DFT results

orthorhombic GaCaB3O7 [Cmme] | r²SCAN | average on-site force constant of Ca: 84 N/m | average on-site force constant of Ga: 324 N/m | average on-site force constant of B: 504 N/m | average on-site force constant of O: 373 N/m
monoclinic VLiRb2Cl6 [C2/m] | r²SCAN+U | average on-site force constant of Rb: 18 N/m | average on-site force constant of Li: 24 N/m | average on-site force constant of V: 195 N/m | average on-site force constant of Cl: 62 N/m